{"compound": "θ-Al2O3", "space_group": "C2/m", "system": "N on O's site next to a vacancy of O, charge 0, spin 1/2, on the O site with 3 Al at a mean 1.83 Å and the O site with 4 Al at a mean 1.93 Å, about Cs symmetry, nucleus: Al with 4 O at 1.87 to 1.95 Å and 1 N at 1.89 Å, 3.43 Å from the atom with the most spin, mean of 2 alike", "method": "hybrid DFT (HSE06)", "remark": "this charge is never the stable one; the isotropic part lacks core polarization", "smallest-magnitude principal value of the ²⁷Al hyperfine tensor [MHz]": 1.23, "principal ²⁷Al hyperfine coupling of second-largest magnitude [MHz]": 1.35, "aluminum-27 A-tensor principal value with the largest magnitude [MHz]": 12.9}
{"compound": "AlN", "system": "Zr substitutional on Al adjacent to an Y substitutional on Al, charge 0, spin 1/2, about Cs symmetry, nucleus: Al with 4 N at 1.86 to 1.90 Å, 3.21 Å from the atom with the most spin, mean of 2 alike", "method": "hybrid DFT (HSE06)", "remark": "the isotropic part lacks core polarization", "smallest-magnitude principal value of the ²⁷Al hyperfine tensor [MHz]": 14.1, "principal ²⁷Al hyperfine coupling of second-largest magnitude [MHz]": 14.7, "aluminum-27 A-tensor principal value with the largest magnitude [MHz]": 18.0}